DFT results

Co3NiSi8 [Pm-3m, cubic]; PW91 (remark: doubtful); density of states N(E) averaged over approximately E_F ± 0.4 eV: 0.301 states/eV per atom